Calculated properties

Task: estimate the r2SCAN+rVV10 result for a C atom (in C2H6HfO2; bonded to 3 H and O; 0.9 Å above the adsorbate-free surface's top heavy atom) of the adsorbed product of the step O-H* + O-Hf(OMe)3* → (O)2Hf(OMe)2* + MeOH (earlier: Hf(OMe)4 monomer binds at O-H and loses OMe as MeOH) on amorphous SiO₂ surface at a coverage of 4.1 OH per nm² (adsorbed at a surface density of 0.69 × 10¹⁴ per cm²) (remark: one small patch, and a learned potential made the glass; the surface is metastable, as it has a lower form; the product may have lower forms).
Answer: min. C-H bond distance 1.09 angstrom, longest C–H bond length 1.10 angstrom and carbon–oxygen bond length 1.41 angstrom